Calculated properties

formula; symmetry; system; method; remark; result
SiO(ads) on NiSi2(111) with Si termination; -; -; detailed balance with unit sticking on RPBE//rev-vdW-DF2; the same calculation in rev-vdW-DF2 missed its lab check on binding energies; "log10 of the desorption rate constant in s⁻¹ (200 °C) -5.2; log10 of the desorption rate constant in s⁻¹ (300 °C) -1.4; log10 of the desorption rate constant in s⁻¹ (400 °C) 1.2"
zincblende BN; -; La on the B site, charge-neutral; PBEsol (partly with r2SCAN force constants) + T-matrix and Boltzmann transport; "the same calculation in r2SCAN missed its lab check; from a small supercell, whose images affect the defect strongly"; "threshold defect concentration (lowering the lattice thermal conductivity at 300 K by 10%) 2.2e+18 cm⁻³; threshold defect concentration (lowering the lattice thermal conductivity at 300 K by 50%) 3.5e+19 cm⁻³"
low-density a-InGaZnO4 model with ρ = 4.75 g·cm⁻³; -; O atom (bonded to 1 In and 2 Zn at 1.91 to 2.09 Å), pristine, quenched model 2; DFT-r2SCAN; "such values missed their lab check; a learned potential made the glass"; "quadrupole coupling C_Q of ¹⁷O 5.16 MHz; field-gradient asymmetry η 0.18"
reaction Ru(tmm)(CO)3(g) + 4 HCOOH(g) → Ru(s) + 11 CO(g) + 7 H2(g); -; tmm: trimethylenemethane; optB88-vdW//rev-vdW-DF2; this method missed its lab check, putting depositions too far uphill; "electronic reaction energy 11.39 eV; reaction free energy with each gas at 1 bar (200 °C) 0.83 eV; reaction free energy with each gas at 1 bar (300 °C) -0.97 eV; reaction free energy with each gas at 1 bar (400 °C) -2.77 eV"
methyl-functionalized amorphous SiO2 (model of SiOCH) with 2.8 Si-CH3/nm² and 1.4 OH/nm²; -; "reaction BuCHCH2 → C6H12(CH3)* (in which the surface's Si-C bond parts, with what it took from the surface in brackets; BuCHCH2 = 1-hexene), 10 Pa gas pressure, 1.45 nm² cell"; transition-state theory on ωB97M-V//r2SCAN+rVV10; "r2SCAN+rVV10 missed its lab check on sticking probabilities; one patch of a glass that a learned potential made; the slab may have a lower form; with estimated vibrations"; "log10 of the net rate per site in s⁻¹, ignoring competing reactions (150 °C) -38.8; log10 of the net rate per site in s⁻¹, ignoring competing reactions (250 °C) -31.7; log10 of the net rate per site in s⁻¹, ignoring competing reactions (350 °C) -26.8; log10 of the net rate per site in s⁻¹, ignoring competing reactions (450 °C) -23.2"
amorphous In-Ga-Zn oxide (In:Ga:Zn = 5:1:6); -; "In atom (bonded to 5 O; 3.84 Å from the defect) at an O vacancy (charge +2; the missing O was bonded to 1 In and 3 Zn; nearest metals Zn at 1.8 Å, Zn at 2.4 Å, Zn at 2.5 Å, Zn at 2.9 Å and In at 3.2 Å)"; DFT-r2SCAN; "not checked against measurements; a learned potential made the glass; without the cell's charged background, about 0.2 eV higher per unit of positive charge; with the core hole its sign may differ"; "initial-state In 1s binding-energy shift (relative to its element's mean in the defect-free film) -0.05 eV; initial-state In 1s binding-energy shift (relative to the same atom without the defect) -0.08 eV"
rutile SnO2; P42/mnm; interstitial Al, with the pure elements as reservoirs; rev-vdW-DF2 with HSE06 band edges; "a lower state may be missing; an unsure finite-size correction; not checked against measurements"; "formation energy with Fermi level in mid gap -5.01 eV; most stable charge with Fermi level in mid gap 3 e"
gas-phase dissociative electron attachment e⁻ + BMe2(OEt) → BMe(OEt) + CH3⁻; -; -; PBE0-D3(BJ)//ωB97X-D3(BJ); not checked against measurements; thermochemical threshold energy at 0 K 4.31 eV
orthorhombic Hf0.5Zr0.5O2 capacitor with TiN(111) electrodes; -; "Hf atom (bonded to 5 O at 2.07 to 2.56 Å and 1 N at 2.14 Å; bonded to the added N; 2.7 Å into the orthorhombic Hf0.5Zr0.5O2 from the electrode's outer plane that the polarization points away from) at N on O's site (1.4 Å outside the electrode's outer plane that the polarization points away from) in a stack"; PBEsol ΔSCF on r2SCAN geometries; "atoms' shifts narrowly missed their lab check; one small model of the interface; the stack's own moments are left out; a final state screened by an electron from the metal, up to 1 eV under the poorly screened one; the oxide's binding energies are probably too high"; difference of the Hf 4f binding energy from that of gaseous HfF4 (the solid's counted from the Fermi level, and the gas's from the vacuum level) -8.96 eV
TiN; Fm-3m; A step (close-packed, with a square microfacet) on the N-ended (111) surface, unreconstructed, one layer high, from the vicinal (223) surface with terraces 12.0 Å wide, lowest-energy edge termination in PBEsol at midway chemical potentials, whose least coordinated atom is N with 3 neighbours, with 0.33 fewer N atoms per period than the crystal and its terraces would have; DFT-PBEsol; -; "lowering of the step energy by relaxation (per period) -1139 meV; number of missing neighbours per period (within 2.53 Å, beyond the terraces') 0.0; step period 2.98 Å; step height 2.43 Å"
asymmetric 48.6° grain boundary (2 -5 0)/(-14 -1 8) (Σ87) in fcc Ir; -; -; LAK + Landauer transport; the same calculation in r2SCAN missed its lab check; "specific resistance 0.663 fΩ m²; mean electron reflection probability (incident from the (2 -5 0) grain) 57.3 %; mean electron reflection probability (incident from the (-14 -1 8) grain) 57.1 %; Landauer conductance per area 0.8630 ×10¹⁵ S/m²"
sapphire (Al2O3); -; Al vacancy, total magnetic moment 2 μB for q = -1 and 1 μB for q = -2, metastable configuration at q = -1; DFT-HSE06; such values missed their lab check; "relaxation energy (charge -1, from the geometry of charge -2) 1.07 eV; Huang Rhys factor (charge -1, from the geometry of charge -2) 15; effective phonon energy (charge -1, along the -1/-2 configuration coordinate) 60 meV; relaxation energy (charge -2, from the geometry of charge -1) 1.32 eV; Huang Rhys factor (charge -2, from the geometry of charge -1) 18; effective phonon energy (charge -2, along the -1/-2 configuration coordinate) 67 meV"
gas-phase dissociative electron attachment e⁻ + SbMe2(NCO) → SbMe2⁻ + NCO; -; -; CCSD(T)//ωB97X-D3(BJ); not checked against measurements; thermochemical threshold energy at 0 K 2.67 eV
splitting of GeCl2(OH)-OGeH3 (GeO2 model cluster) at the Ge–O bond by H2O2 (its O–O bond remaining unbroken) under aqueous conditions; -; 3 extra explicit H2O, [etchant] = 1 M, associative pathway; ωB97M-V/C-PCM//B3LYP-D4; "this method missed its lab check; the change with temperature is unreliable"; log10 of the Eyring rate per bond in s⁻¹ (80 °C, 1 mol/L of etchant) 3.6
hydroxylated m-ZrO2(-111) with 4.5 bridging OH/nm²; -; "reaction O-H* + Ru(EtCp)2 → O-Ru(EtCp)* + EtCpH (Ru(EtCp)2 = bis(ethylcyclopentadienyl)ruthenium) at a full inhibitor layer of aniline (bound by aniline + OH* → C6H6N* + H2O; 2.3 per nm²), less one molecule per cell,, simulation cell cross-section 1.33 nm²"; optB88-vdW//r2SCAN+rVV10; "not checked against measurements; the separated products may be too high"; reaction energy (from the separated reactants to the separated products) 1.14 eV
P21/c monoclinic HfO2 with cation-site Al (3.12%) and anion-site F (1.56%); -; no applied stress, one SQS realization with cell contents Hf31AlO63F; HSE06 on r2SCAN+rVV10 geometries; not checked against measurements; "highest filled level relative to the polar Pca21 phase's (aligned at the anions) 0.07 eV; lowest empty level relative to the polar Pca21 phase's (aligned at the anions) -0.36 eV"